According to Boltzmann transport at a constant relaxation time (r2SCAN's bands fitted to HSE06's, with spin-orbit coupling), CuScSe<sub>2</sub> (P3m1, trigonal) (temperature: 600, bands: hse06, doping: 21) has a Seebeck coefficient at 600 K and an electron concentration of 10²¹ cm⁻³ in the constant relaxation time approximation of -131 μV K⁻¹, an inertial (conductivity) effective mass at 10²¹ electrons/cm³ and 600 K of 0.92 m₀, an electron complexity factor at 600 K and n = 10²¹ cm⁻³ of 4.6, an n-type PF_max (600 K, τ = 10 fs) of 52.9 μW/(cm K²), a maximum n-type power factor along the best axis at 600 K (τ = 10 fs) of 76.7 μW/(cm K²) and an n-type power factor anisotropy at 600 K (best-axis peak over worst-axis value at the same doping) of 8.9. At the Boltzmann equation in PET-MAD, on a structure that the potential relaxed and DFT didn't level, MgZn<sub>3</sub>O<sub>4</sub> (R3m, rhombohedral) (temperature: 300, grain: 20) shows a direction-averaged lattice thermal conductivity at 300 K from the phonon BTE with a machine-learning interatomic potential of 36.23 W m-1 K-1, a MLIP-BTE lattice thermal conductivity κ<sub>L</sub> in the best-conducting direction at 300 K of 41.96 W m-1 K-1, a LTC in the most thermally resistive direction at 300 K from the phonon Boltzmann equation with MLIP force constants of 24.77 W m-1 K-1, a max-to-min anisotropy ratio of the phonon thermal conductivity at 300 K from BTE calculations with a machine-learned force field of 1.69, a MLIP-BTE average κ<sub>lat</sub> at 300 K with no isotope scattering of 39.71 W m-1 K-1 and an average phonon broadening relative to mode frequency at 300 K from the BTE with a machine-learning force field of 0.75 %.